{"compound": "post-perovskite MgGeO3", "space_group": "Cmcm", "system": "temperature: 300 K", "method": "DFT (r2SCAN)", "phonon frequency at 50% of cumulative κ_lat (grain size 100 nm) [cm^-1]": 161, "phonon frequency at 90% of cumulative κ_lat (grain size 100 nm) [cm^-1]": 440}